ScBC [No. 194], element: C, hole: whole | r²SCAN, with a whole hole | first-inflection energy of the carbon K absorption edge with a full 1s core hole 284.9 eV | C K-edge first-peak energy with a full core hole 285.5 eV | X-ray absorption cross section at the first maximum of the carbon K edge in the full-core-hole approximation 1.532 Mb | C K-edge XANES main peak position with a full core hole 289.0 eV